DFT results

1. In$_3$Ga$_2$P$_3$As$_2$ (Imm2, #44), (100) face, 4.1 Å thick film: PBE electron affinity (EA) 3.92 eV